non-crystalline Si₃N₄ with 4.3 surface NH₂ and 4.3 surface NH per square nanometer, reaction N-H* + HfCp(NMe2)3 → N-Hf(C5H5)(NMe2)2* + HNMe2 (HfCp(NMe2)3 = (cyclopentadienyl)tris(dimethylamido)hafnium) at a full inhibitor layer of acetylacetone (enol) (bound by Hacac + NH2* → C5H7O2* + NH3; 3.4 per nm²), less one molecule per cell,, lateral cell area: 1.16 nm²
functional: HSE06-D3(BJ)//r2SCAN+rVV10
remark: not checked against measurements; its edge-sharing tetrahedra may be unusually reactive; one patch of a glass that a learned potential made; the slab has a lower form
reaction energy (from the separated reactants to the separated products): 0.67 eV